Crystal & Symmetry & Method & Result & experiment \\
\hline
YRhIn$_{5}$ & P4/mmm, No. 123 & r2SCAN & volumetric mass density 7.97 g/cm^3; energy above the lowest-energy combination of other phases -24 meV/atom; cohesive energy E$_{c}$ 3.62 eV per atom; density of states at the Fermi energy 0.30 per eV per atom & - \\
Ti$_{4}$GeN$_{2}$ & Cmcm, No. 63 & r2SCAN & volumetric mass density 5.63 g/cm^3; energy above the lowest-energy combination of other phases 46 meV/atom; cohesive energy E$_{c}$ 6.01 eV per atom; density of states at the Fermi energy 0.46 per eV per atom & - \\
CuIn$_{2}$AsTe$_{2}$ & I-4m2, No. 119 & r2SCAN & volumetric mass density 5.81 g/cm^3; energy above the lowest-energy combination of other phases 2 meV/atom; cohesive energy E$_{c}$ 3.05 eV per atom & - \\
K$_{2}$TlGdI$_{6}$ & P2$_{1}$/c, No. 14 & r2SCAN+rVV10 & volumetric mass density 4.70 g/cm^3; energy above the lowest-energy combination of other phases 19 meV/atom; cohesive energy E$_{c}$ 3.18 eV per atom & - \\
SrIrIn$_{5}$ & P4/mmm, No. 123 & r2SCAN & volumetric mass density 8.28 g/cm^3; energy above the lowest-energy combination of other phases 28 meV/atom; cohesive energy E$_{c}$ 3.39 eV per atom; density of states at the Fermi energy 0.30 per eV per atom & - \\
Sn7GeO16 & Immm & HSE06 & volumetric mass density 6.88 g/cm^3; energy above the lowest-energy combination of other phases 20 meV/atom & - \\
alpha-ThSi2-type lanthanum disilicide & I4$_{1}$/amd, No. 141 & r2SCAN & volumetric mass density 4.94 g/cm^3; energy above the lowest-energy combination of other phases -13 meV/atom; cohesive energy E$_{c}$ 5.13 eV per atom; density of states at the Fermi energy 0.44 per eV per atom & density = 4.95 g/cm³ (ThSi2 type, X-ray density) \\
dicesium telluride & Pnma, No. 62 & optB86b-vdW & volumetric mass density 4.47 g/cm^3; energy above the lowest-energy combination of other phases -145 meV/atom & density = 4.3 g/cm³ (pycnometric) \\